r²SCAN+rVV10 predicts that monoclinic C10H12Br2O4 in P21/c has a principal EFG component Vzz at the Br site of 70.4 ×10²¹ V/m², a bromine electric field gradient (EFG) asymmetry parameter of 0.05, an absolute value of eQV_zz/h at the bromine nucleus of 525 MHz and a highest nuclear quadrupole resonance frequency of bromine of 263 MHz. r2SCAN meta-GGA predicts that rhombohedral KCa3RhO6 in R-3c has a V/N of 13.1 Å^3/atom. r²SCAN+rVV10 predicts that tetragonal ordered Sn0.5Si0.5Se2 in P-42c has a formation energy from the elements of -0.44 eV/atom. r²SCAN+U+rVV10 gives Be2CoBr6 in C2/c a mean net atomic charge of Be from Bader analysis of 1.69 e, a mean net atomic charge of Co from Bader analysis of 1.11 e and a mean net atomic charge of Br from Bader analysis of -0.75 e. r2SCAN meta-GGA predicts that ZrRuSi in Pnma has a Zr 4d orbital occupancy per atom of 3.0, a DOS-weighted average of E − EF over occupied Zr 4d states of -2.45 eV, a Ru 4d orbital occupancy per atom of 7.4, a DOS-weighted average of E − EF over occupied Ru 4d states of -2.69 eV, a Si 3p orbital occupancy per atom of 2.9 and a DOS-weighted average of E − EF over occupied Si 3p states of -3.54 eV. r2SCAN meta-GGA gives Ca2AlTaO6 in C2/m a calculated lowest direct bandgap including spin-orbit interaction of 4.51 eV. r²SCAN+rVV10 predicts that monoclinic NaCa2PuBr8 in P2/m has a Ca–Br nearest-neighbor distance of 2.82 Å, a Pu–Br nearest-neighbor distance of 2.86 Å and a Na–Br nearest-neighbor distance of 2.88 Å. r2SCAN meta-GGA predicts that orthorhombic NbCrFe in Imma has an avg. Bader vol. (Nb) of 15.0 Å³, an avg. Bader vol. (Cr) of 12.6 Å³ and an avg. Bader vol. (Fe) of 13.5 Å³. r²SCAN+rVV10 predicts that Cu2FeGeTe4 in I-42m has a V/N of 26.5 Å^3/atom. r²SCAN+rVV10 gives triclinic TlPa2Cl8 in P-1 a plasma energy ħω_p of 0.27 eV, an rms Fermi velocity ⟨v_F²⟩^(1/2) of 0.54 ×10⁵ m/s, a λ × ρ0 of 394 ×10⁻¹⁶ Ω m², a minimum plasma frequency of 0.16 eV, a largest principal plasma frequency of 0.38 eV and an electrical resistivity times electron mean free path (ρ·λ) for transport along the best axis of 208 ×10⁻¹⁶ Ω m². r2SCAN meta-GGA gives orthorhombic FePS in Pmn21 a Fe 3d orbital occupancy per atom of 6.9, a DOS-weighted average of E − EF over occupied Fe 3d states of -2.29 eV, a P 3p orbital occupancy per atom of 3.4, a DOS-weighted average of E − EF over occupied P 3p states of -4.27 eV, a S 3p orbital occupancy per atom of 4.4 and a DOS-weighted average of E − EF over occupied S 3p states of -5.10 eV. r²SCAN+SOC predicts that monoclinic Li4GaRuO6 in C2 has a magnetocrystalline anisotropy constant of 0.58 MJ/m³ and an E_MAE of 0.38 meV per magnetic atom.